Calculated properties

| Formula | Symmetry | Functional | Bulk elastic modulus [GPa] |
|---|---|---|---|
| Zr4BaN6 | P2/c | r2SCAN | 138 |
| MgHgZn2Se4 | I-42m | r2SCAN+rVV10 | 59 |
| Ta2SiB3 | Cmcm | r2SCAN | 275 |
| TlNbO3 | P4mm | PBEsol | 58 |
| Pt4AgAu | P3m1 | r2SCAN | 209 |
| LaTi3NbN5 | Cmc21 | r2SCAN | 189 |
| Zr2Cr2SiO12 | Pbcn | r2SCAN | 44 |
| Sc33GeN31 | P4mm | r2SCAN | 198 |
| Pt3PdBa4Si4 | P-6m2 | r2SCAN | 72 |
| Ga4PdPaSb | P4/mmm | r2SCAN | 99 |
| V4AlMg2LiO8 | I4/mmm | r2SCAN+U | 175 |
| Cu2ThP2 | P-3m1 | r2SCAN+rVV10 | 121 |